| formula | space group | method | remark | alloy formation enthalpy from the Pm parent compounds VMo$_{3}$Te$_{8}$ and VMo$_{3}$S$_{8}$ [meV atom⁻¹] |
|---|---|---|---|---|
| VMo$_{3}$Te$_{4}$S$_{4}$ | Pm | vdW-DF-cx | doubtful: it includes the strain energy of another functional's geometry | -16.41 |